Calculated properties

r2SCAN gives ZnRuSc2 (P4/mmm) a K0 of 106 GPa.